According to DD-PBE0 on HSE06 geometries, a defect pair of a nitrogen-on-oxygen substitution and a hydrogen interstitial (N$_{\mathrm{O}}$–H$_{\mathrm{i}}$) in α-quartz silicon(IV) oxide in P3$_2$21, trigonal (charge +1, spin 1/2, about C1 symmetry, nucleus: O with 2 Si at 1.59 to 1.63 Å, 2.62 Å from the atom with the most spin) has an isotropic hyperfine interaction with the oxygen-17 nucleus of -6.45 MHz, an A$_{dip}$(¹⁷O) (A∥ = A$_{iso}$ + 2A_dip) of -3.26 MHz, a nuclear quadrupole coupling constant of ¹⁷O of -5.28 MHz and a ∫(ρ↑ − ρ↓) dV over the atom's Voronoi cell of 0.015 electrons.

At the HSE06 level, a hydrogen interstitial (H$_{\mathrm{i}}$) in ferroelectric orthorhombic hafnium(IV) oxide (charge 0, spin 1/2, about C1 symmetry, nucleus: O with 1 H at 1.05 Å and 3 Hf at 2.12 to 2.32 Å, 1.05 Å from the atom with the most spin) (remark: this charge is never the stable one; the electron may be partly the host's own) shows an isotropic hyperfine interaction with the oxygen-17 nucleus of -114 MHz, an A$_{dip}$(¹⁷O) (A∥ = A$_{iso}$ + 2A_dip) of -17.2 MHz, a nuclear quadrupole coupling constant of ¹⁷O of -5.30 MHz, a η of 0.26, a ∫(ρ↑ − ρ↓) dV over the atom's Voronoi cell of 0.107 electrons and an atomic s spin population ρ$_s$ (PAW sphere) of 0.012 electrons.

According to PBEsol on HSE06 geometries, C on Al's site next to a vacancy of Al in alpha-Al2O3 in R-3c (charge +1, spin 3/2, about C1 symmetry, nucleus: O with 3 Al at 1.87 to 1.94 Å, 5.13 Å from the atom with the most spin, mean of 2 alike) (remark: a state with opposed spins is lower; the ground state is unsure) has an isotropic hyperfine interaction with the oxygen-17 nucleus of -8.27 MHz, an A$_{dip}$(¹⁷O) (A∥ = A$_{iso}$ + 2A_dip) of -28.8 MHz, a nuclear quadrupole coupling constant of ¹⁷O of -8.22 MHz and a ∫(ρ↑ − ρ↓) dV over the atom's Voronoi cell of 0.563 electrons.